Calculated properties

* BaSrCdLaTe4 (P2/m): DFT-r2SCAN N(E) within ~0.2 eV of EF 0.554 states/eV per atom, GH 17.55 GPa, VRH Young's modulus 44.95 GPa, Poisson's ratio (Hill) 0.281, longitudinal wave velocity of the polycrystalline aggregate 3.200 km/s, transverse acoustic velocity vT in polycrystalline form 1.766 km/s